| Compound | Symmetry | Case | Functional | Remark | Result | observed |
|---|---|---|---|---|---|---|
| tetragonal YRh2NiB | P4/mmm | - | DFT (r2SCAN) | doubtful | resistivity from phonons at 300 K (in the basal plane) 10.32 μΩ cm; resistivity from phonons at 300 K (along c) 20.36 μΩ cm; electron-phonon coupling constant λ 0.061; electrons' mean free path at 300 K 100.2 nm | - |
| tetragonal FeCo2Pd | P4mm | - | PET-OMat-S (machine-learned potential) | - | lowest optical phonon at the zone centre (negative if imaginary) 108.0 cm⁻¹ | - |
| tetragonal SrZrPd2 | P4/mmm | -1.5% biaxial strain parallel to (001) | PBEsol+DMFT | - | largest lasting moment of a d shell in the paramagnet 0.008 μB; largest instantaneous moment of a d shell 0.698 μB; mass enhancement of the quasiparticles 1.005 | - |
| tetragonal Al5P2As2Sb | I-4m2 | - | DFT (PBEsol) | - | bulk modulus 73 GPa | - |
| Ga2NP | R3m | - | DFT (LDA) | - | formation energy -0.36 eV/atom | - |
| rhombohedral CsRb2Au3As2 | R-3m | - | DFT (PBEsol) | - | formation energy -0.47 eV/atom | - |
| Na2RuO2Cl4 | I4/mmm | - | TASK | doubtful | electron effective mass 2.99 m_e | - |
| monoclinic ScWN3 | P2_1/m | - | DFT (LDA) | - | volume 12.9 Å³/atom | - |
| BaAsF | Cmcm | +1% biaxial strain in the (001) plane | rev-vdW-DF2 | - | energy relative to the unstrained cell 1.435 meV/atom; mean in-plane stress, positive in tension 0.894 GPa | - |
| tetragonal SnPb2CGe2 | I-4m2 | - | DFT (r2SCAN) | without LO-TO splitting | highest zone-center phonon 414 cm-1 | - |
| hexagonal SiC | P-6m2 | uniaxially strained by -0.5% along [11-20] | ωB97X | - | calculated band gap 7.19 eV | unstrained SiC (2H, P63mc): band gap = 3.33 eV (indirect, exciton gap) |
| orthorhombic WNi | Pmma | - | DFT (r2SCAN) | - | lowest optical phonon at the zone centre (negative if imaginary) 43.35 cm⁻¹ | - |